Simulation summary

the reaction Si2H6* → SiH3SiH2* + H* on Si-terminated tetragonal WSi2(112) precovered with 4.0 N(CH3)2 per nm², 1.24 nm² cell / RPBE//rev-vdW-DF2 / reverse reaction barrier with respect to separately adsorbed products: 1.41 eV / saddle-point energy with respect to the gaseous reactant: 1.59 eV / ΔE_a,app (covered − clean), with gas-phase reference states: 0.98 eV
amorphous In-Ga-Zn oxide (In:Ga:Zn = 3:1:1), O atom (bonded to 2 In and 1 Zn; 3.55 Å from the defect) at interstitial H (charge +1; as a hydroxyl; nearest metals Ga at 2.4 Å, Zn at 2.4 Å, Zn at 2.7 Å, In at 3.0 Å and In at 3.2 Å) / DFT (r2SCAN) (remark: not checked against measurements; a learned potential made the glass; without the cell's charged background, about 0.2 eV higher per unit of positive charge; with the core hole its sign may differ) / initial-state O 1s core-level shift (CLS) from the mean O binding energy in the defect-free film: -0.04 eV / O 1s binding energy shift in the initial-state approximation, relative to the same atom without the defect: 0.30 eV
Si-Cl bond cleavage in Si(SiH3)3-Cl (cluster model of halogen-etched Si) by aqueous HF2⁻, 1 M etchant, 6 more waters treated explicitly, associative channel / r²SCAN-D4/SMD//B3LYP-D4 (remark: this method missed its lab check; the change with temperature is unreliable; rough, as its top isn't a saddle) / log₁₀(k_TST/s⁻¹) per bond (80 °C, [etchant] = 1 M): 5.6
amorphous SiO2 of low density, reaction Si-O + HCl → Si-Cl + H-O of one molecule with one Si-O bond, at one 1.62 Å bond picked as typical, with the attacked Si bonded to 4 O, and the leaving O to 2 Si at an angle of 129° to the bond / rev-vdW-DF2 on r²SCAN+rVV10 geometries (remark: not checked against measurements; the glass is a bond-switching model) / pre-reactive complex energy relative to the separated reactants (free molecule and empty glass): -0.23 eV